Simulation summary

Ga3AlP4 [P-4m2]
functional: PBEsol
calculated band gap: 1.45 eV

IrLaAs [I4$_{1}$md, No. 109], under biaxial strain of +2% in the (100) plane, other dimensions fixed
functional: HSE06
calculated band gap: 0.00 eV
lab value: unstrained IrLaAs (I41md): band gap 0 eV (a metal, no gap)

CoSbTe [P213]
functional: SCAN
calculated band gap: 0.42 eV

MgCd4Hg3Te8 [P3m1]
functional: HISS
calculated band gap: 1.06 eV

PtRh$_{2}$LaB [P4/mmm, No. 123], same cell size and shape as YRh$_{2}$PtB
functional: HSE06
calculated band gap: 0.00 eV

Ge$_{3}$Se$_{4}$O$_{2}$ [P1, No. 1], (010) biaxial strain, ε = +2.4%
functional: GW (G₀W₀@r2SCAN)
calculated band gap: 2.53 eV

Zr$_{2}$HfBa$_{3}$O$_{9}$ [P$\bar{3}$m1, No. 164]
functional: HSE06
calculated band gap: 4.83 eV

BiNa$_{2}$LiCl$_{6}$ [R3, No. 146]
functional: CAM-B3LYP
calculated band gap: 7.84 eV

In4Se5S [Pm]
functional: LMBJ
calculated band gap: 1.71 eV

TiSi$_{4}$C$_{5}$ [I$\bar{4}$, No. 82], (001) biaxial strain, ε = +2.4%
functional: PBEsol
calculated band gap: 1.80 eV

Fe$_{2}$CrCSn [P4/mmm, No. 123]
functional: r2SCAN+SOC
calculated band gap: 0.00 eV

Ga$_{3}$InNAs$_{3}$ [Pm, No. 6], under biaxial strain of +3% in the (010) plane, other dimensions fixed
functional: r2SCAN
calculated band gap: 0.00 eV

Pd$_{5}$Mn [Cmmm, No. 65]
functional: r2SCAN+rVV10
calculated band gap: 0.00 eV

Hg$_{2}$ZnCdSTe$_{3}$ [Amm2, No. 38]
functional: B3PW91
calculated band gap: 1.02 eV

HfNbO4 [No. 119]
functional: vdW-DF3-opt2
calculated band gap: 0.00 eV

Mn$_{3}$Hg$_{3}$Se$_{4}$Te$_{2}$ [P3m1, No. 156]
functional: PBEsol+DMFT
remark: not the ground state
calculated band gap: 0.00 eV

Cd$_{6}$SeTe$_{5}$ [P$\bar{4}$m2, No. 115]
functional: PBEsol
calculated band gap: 0.56 eV

ScYNaKTe$_{4}$ [P2/m, No. 10]
functional: rev-vdW-DF2
calculated band gap: 0.90 eV

ZnCu$_{5}$Se [P4/mmm, No. 123]
functional: HSE06
calculated band gap: 0.00 eV

NaH (sodium hydride) [R3m, No. 160]
functional: MS1
calculated band gap: 3.74 eV

NbZrN$_{2}$ [P4/mmm, No. 123]
functional: HSE06
calculated band gap: 0.00 eV

Hf5Zn [P4/mmm]
functional: HSEsol
calculated band gap: 0.00 eV

TaSn [P6/mmm]
functional: WC
calculated band gap: 0.00 eV

In2Al3As4Sb [Cm]
functional: HSE06
calculated band gap: 1.46 eV